Computed values

1. F-43m InP containing 7.3×10²⁰ cm⁻³ of Cd_In defects (3.7% of In sites), without spin-orbit coupling, r2SCAN+rVV10 cell size and shape kept as before doping, periodically spaced neutral dopants: LAK on r²SCAN geometries (remark: not checked against measurements) Fermi level below the valence band edge 0.180 eV, Fermi level below the conduction band edge 1.735 eV
2. Bi on Se's site in free-standing monolayer 2H-WSe2: dielectric-dependent range-separated hybrid r²SCAN (remark: such values missed their lab check) transition level above valence band (+1/0) 0.21 eV, transition level below conduction band (+1/0) 2.37 eV, transition level relative to the vacuum level (+1/0) -5.56 eV, transition level above valence band (0/-1) 1.09 eV, transition level below conduction band (0/-1) 1.49 eV, transition level relative to the vacuum level (0/-1) -4.68 eV
3. amorphous mixed oxide of indium, gallium and zinc in the atomic proportions 4:2:3, O atom (bonded to 2 In, 1 Ga and 1 Zn; 2.95 Å from the defect) at an O vacancy (charge 0; the missing O was bonded to 2 In and 2 Zn; nearest metals In at 2.1 Å, Zn at 2.1 Å, Zn at 2.6 Å, In at 3.2 Å and In at 3.5 Å): HSE06 on r²SCAN geometries (remark: such values missed their lab check; a learned potential made the glass; it may ionize in a larger cell; includes a lasting rearrangement of the glass) quadrupole coupling C_Q of ¹⁷O -2.80 MHz
4. reaction cyclo[C(C(C)2)CCC(CH3)(O)CHCH]* → cyclo[C(CC)CCC(CH3)(O)CHCH]* + C* on Ru(10-11): rev-vdW-DF2 C-C distance in the transition state (breaking bond) 2.31 Å, magnitude of the transition state's imaginary frequency (rigid slab) 138 cm-1, net Bader charge on the adsorbate in the transition state -2.38 e, zero-point correction to the forward barrier -0.07 eV
5. layer-ordered yttrium-substituted ZrO2 in the polar oIII phase (Pca2_1, 12.5 cat.% dopant filling consecutive cation planes in turn normal to a, compensated by V_O on 3.12% of the O sublattice), Zr28Y4O62 cell at its equilibrium lattice parameters: r²SCAN+rVV10 (remark: the polar phase is strongly distorted) volume per cation site 34.41 Å³, mean polar displacement of the anions from their fluorite sites 0.215 Å
6. orthorhombic Ba-Ir-In compound BaIrIn4 (No. 51), structure optimized with r2SCAN, axes chosen so that a > c > b: r²SCAN + Boltzmann transport with a constant mean free path (remark: this method missed its lab check) apparent carrier density from the size of the mean Hall coefficient at 295 K 0.585 ×10²² cm⁻³, Hall mobility at 295 K per nm of mean free path 3.76 cm²/(V s)
7. cubic Pt-Al compound PtAl (No. 198), free-standing [110] nanowire (d = 0.61 nm), 14 atoms per unit cell, composition Al7Pt7: r2SCAN share of the bulk's bonds lost in the ideal cut (bonds of up to 3.12 Å) 43 %, share of undercoordinated atoms in the ideal cut 100 %
8. baddeleyite-type hafnium oxide, fluorine atom occupying an oxygen lattice site paired with a silicon atom occupying a hafnium lattice site (F_O–Si_Hf), charge -1, on the O site with 4 Hf at 2.14 to 2.25 Å, atom: Si with 3 O at 1.75 to 1.81 Å, part of the defect: HSE06 ΔSCF on r²SCAN geometries (remark: such values missed their lab check; the frozen core may make Si's shifts 10 to 20% too large) core-level Si 2p binding-energy shift (relative to Si on Hf's site at charge 0) -3.20 eV
9. the reaction Co(CO)4(g) + SiH3CH3(g) → CoSi(s) + 4 CO(g) + 3/2 H2(g) + CH3(g): RPBE//rev-vdW-DF2 (remark: this method missed its lab check, putting depositions too far uphill) electronic reaction energy 3.14 eV, reaction free energy with each gas at 1 bar (200 °C) 0.09 eV, reaction free energy with each gas at 1 bar (300 °C) -0.48 eV, reaction free energy with each gas at 1 bar (400 °C) -1.04 eV
10. amorphous Al2O3 with 7.2 OH/nm², reaction Mo(CO)6 → Mo(CO)5* + CO at a full inhibitor layer of ethanol (bound by EtOH + OH* → C2H5O* + H2O; 5.4 per nm²), 1.11 nm² supercell: r²SCAN+rVV10 (remark: not checked against measurements; a surface atom is drawn up, over an unknown barrier; one patch of a glass that a learned potential made; the slab has a lower form) reaction energy (from the separated reactants to the adsorbed products) 1.86 eV, reaction energy (from the separated reactants to the separated products) 1.95 eV
11. dried amorphous SiO2 surface exposing strained Si sites (free OH density 1.4 nm⁻²), reaction PH2(tBu) → C4H10P* + H* (by P-H scission, with the H going to the surface's O, opening one of the surface's Si-O bonds; PH2(tBu) = (tert-butyl)phosphine), 1.45 nm² supercell: optB88-vdW//r²SCAN+rVV10 (remark: not checked against measurements; one patch of a glass that a learned potential made; the slab has a lower form) reaction energy (from the separated reactants to the adsorbed products) -1.46 eV
12. bare (100)-oriented Si0.5Ge0.5 surface reconstructed into a p(2×2) pattern of tilted dimers, reaction B2H6 → B2H5* + H*, 1.22 nm² supercell: r²SCAN+rVV10 (remark: not checked against measurements; one random arrangement of the alloy; other bonds change too) reaction energy (from the separated reactants to the adsorbed products) -1.40 eV